PET-MAD-S 1.6 (machine-learned potential) gives Cd4HgSeTe4 (space group Imm2) a ΔE_f of -0.5 eV atom⁻¹.
r²SCAN predicts that AlGeO3 (space group P-31m) has a ΔE_f of -2.5 eV atom⁻¹.
PET-OMat-S (machine-learned potential) predicts that Mn2Fe10Pt2CoNi (space group Imm2) has a ΔE_f of 0.0 eV atom⁻¹.
In the lab, NiSb2 (ε, Pnnm) shows a formation enthalpy of -74.1 kJ/mol. SevenNet-0 (machine-learned potential) gives NiSb2 (nickel diantimonide) (space group Pa-3) a ΔE_f of -0.2 eV atom⁻¹.